Simulation summary

With r2SCAN, we obtain for K2ZnCr4O14·2H2O (P-1) an electric field gradient V$_{zz}$ at K of 1.20 ×10²¹ V/m², an EFG asymmetry parameter η at the K site of 0.42, an unsigned quadrupole coupling constant (QCC) of K of 1.75 MHz, a highest zero-field quadrupole resonance frequency of the K nuclei of 0.900 MHz, an electric field gradient V$_{zz}$ at Zn of -1.94 ×10²¹ V/m² and an EFG asymmetry parameter η at the Zn site of 0.25.
With r2SCAN, we obtain for Y$_{2}$AlGe$_{2}$ (Immm, #71) a G of 56.1 GPa, a tensile modulus of 138 GPa, a transverse contraction ratio of 0.23, a crystal density of 5.44 g/cm³, a hydrostatic bulk modulus of 83.9 GPa and an elastic anisotropy index Aᵁ of 0.23.
With r2SCAN, we obtain for RbCu$_{2}$CrS$_{4}$ (Ama2, #40) a plasma frequency ω$_{p}$ of 1.07 eV, a root-mean-square Fermi velocity of 1.85 ×10⁵ m/s, a product of resistivity and mean free path of 85.8 ×10⁻¹⁶ Ω m², a smallest principal plasma frequency of 0.38 eV, a ħω_p (max) of 1.61 eV and a ρλ along the most favorable axis of 43.6 ×10⁻¹⁶ Ω m².
With r2SCAN, we obtain for La6MgCu (I4/mmm) a minimum La–Cu interatomic distance of 3.31 Å, a minimum La–Mg interatomic distance of 3.31 Å and a minimum La–La interatomic distance of 3.74 Å.
Calculations on Cs$_{2}$LiNpBr$_{6}$ (Fm$\bar{3}$m, #225) with r2SCAN+rVV10 yield a net magnetization of 0.40 μB/atom.
With r2SCAN+U+rVV10, we obtain for RbNaCoI$_{4}$ (P2$_{1}$/m, #11) an atomic volume of 38.8 Å3/atom.
With r2SCAN, we obtain for SrPd$_{2}$Sb (R$\bar{3}$m, #166) a calculated E$_{g}$ (with SOC) of 0.00 eV.
Calculations on K2PuZrS4 (P2/m) with r2SCAN yield a DOS at the Fermi level (SOC included) of 0.41 per eV per atom.